When platinum interstitial migration in NiSi (#62) (b is the shortest and c the longest lattice vector) is calculated with optB86b-vdW on r2SCAN geometries (remark: not checked against measurements), the activation energy for migration in the [010] direction is 2.72 eV, the barrier to migration parallel to the (100) plane is 2.92 eV, the activation energy for migration in three dimensions is 2.98 eV, the transition-state solution energy of Pt, highest saddle, vs. elemental bulk Pt is 3.21 eV, the energy of the true interstitial relative to the lowest-energy configuration, in which it occupies a host site is 1.80 eV and the migration barrier for purely interstitial diffusion, without occupying a host lattice site is 0.98 eV.
When aluminum diffusion via vacancies in Nb4N3 (#139) (substituting for Nb, as a complex with a vacant Nb site) is calculated with optB86b-vdW on r2SCAN geometries (remark: not checked against measurements; activation energies built on it missed their lab check), the barrier to migration parallel to the (001) plane is 3.33 eV, the upper bound on the migration barrier for three-dimensional diffusion is 4.13 eV and the E_saddle,max (solute hops) − E_min (solute–vacancy pair) is 1.78 eV.